Formula; System; Method; Remark; Result
β-ZrF4(100) with one ZrF4 adunit; ligand transfer F* + BCl3 → Cl* + BFCl2, which hands Cl to the added Zr atom (originally bonded to 6 F), 1.54 nm² cell; r2SCAN+rVV10; this method missed its lab check on barriers; "barrier height measured from the adsorbed state 0.06 eV; energy of the TS referenced to the separated reactants -0.34 eV; reverse barrier (from the adsorbed state) 0.34 eV"
otherwise clean GaAs(001)-c(4×4)α; "reaction H2(g) + Cl* → H* + HCl(g) (exchange with a surface group; the molecule's H atom bonds to the surface group's Cl atom, and the rest of the molecule stays on the surface) at a surface Ga atom, a neighbouring As bears H, the dimer is the middle one of its block, 1.28 nm² cell"; RPBE//r2SCAN+rVV10; not checked against measurements; "ΔE‡ (from the adsorbed state) 1.58 eV; apparent barrier referenced to separated reactants 1.61 eV; ΔE‡_rev (adsorbed products) 0.59 eV; ΔE‡_overall, largest rise from any state to a subsequent one, desorption step included 1.61 eV"
amorphous Al2O3 with an unpassivated surface; ligand transfer O* + TiF4 → O-TiF3* + F*, which hands F to a top Al atom (originally bonded to 3 O), 1.11 nm² cell; RPBE//r2SCAN+rVV10; "not checked against measurements; a higher saddle may lie on the way; one patch of a glass that a learned potential made"; "barrier height measured from the adsorbed state 0.70 eV; energy of the TS referenced to the separated reactants -0.70 eV"
4H-SiC(0001), with one H on each top Si atom; reaction Si-H* + ZnEt2 → Si-ZnEt* + C2H6 (ligand exchange on a hydrogen-ended surface), 0.98 nm² cell; RPBE//r2SCAN+rVV10; "not checked against measurements; on the hexagonally stacked one of this polytype's two terraces"; "intrinsic activation energy (adsorbed state to transition state) 1.98 eV; E(TS) − E(separated reactants) 2.22 eV; ΔE‡_rev (adsorbed products → TS) 2.53 eV; effective activation barrier E_eff (maximum height of any state above any preceding state, desorption included) 2.22 eV"
α-cristobalite SiO2(101) with 4.9 single silanols per nm²; "reaction O-SiHCl2* + O3 → O-SiCl2(OOOH)* (oxidant's insertion; following O-H* + SiHCl3 → O-SiHCl2* + HCl; the grafted Si is bonded to one O of the surface), 1.63 nm² cell"; r2SCAN+rVV10; "not checked against measurements; one determinant describes ozone poorly"; "ΔE‡ (from the adsorbed state) 0.40 eV; apparent barrier referenced to separated reactants 0.10 eV; activation energy for the back reaction 3.70 eV; max(E_j − E_i) over all states i and later states j of the reaction path 0.40 eV"
bare Au(111); reaction N2H4 → NH2* + NH2* (dissociative adsorption), 1.16 nm² cell; RPBE//r2SCAN+rVV10; r2SCAN+rVV10 missed its lab check on barriers; "ΔE‡ (from the adsorbed state) 1.60 eV; apparent barrier referenced to separated reactants 1.51 eV; activation energy for the back reaction 0.03 eV"
Ge(110) with a monolayer of H (one on each outermost Ge atom); etch step (*Ge)(*GeH)2GeI + HI(g) → (*GeH)2GeI2 + *GeH (HI breaking the Ge-Ge back bond), 1.36 nm² cell; rev-vdW-DF2//r2SCAN+rVV10; "r2SCAN+rVV10 missed its lab check on barriers; other bonds change too"; "barrier height ΔE‡ above the adsorbed pre-reaction complex 1.65 eV; ΔE‡ measured from the separated reactants 1.42 eV; energy barrier for the reverse reaction 1.73 eV; overall forward barrier (maximum energy rise between any two states in reaction order) 1.65 eV"
phosphosilicate glass (PSG) with P:Si = 1:8 (Si32P4O74 model); reaction P=O + H2 → P(H)-OH of one molecule with one P=O bond, at the bond with the lowest transition state found; rev-vdW-DF2 on r2SCAN+rVV10 geometries; "barely checked against measurements; the glass is a bond-switching model; probably about 0.2 eV too low, to judge by coupled cluster on molecules"; energy barrier relative to the most stable pre-reaction complex at the bond 1.58 eV